* Sc4SbTe3S (space group Cm, monoclinic): HSE (remark: doubtful: it includes the strain energy of another functional's geometry) formation energy per atom -1.49 eV atom⁻¹
* SnPt2SrGe (space group P4/nmm, tetragonal): HSE (remark: doubtful: it includes the strain energy of another functional's geometry) formation energy per atom -0.89 eV atom⁻¹